Simulation summary

| formula | space group | system | theory | calcium atoms accommodated per host formula unit |
|---|---|---|---|---|
| NbO₂ | Immm, orthorhombic | element: Ca | the filling of voids (a learned potential's choice of filling) | 0.17 |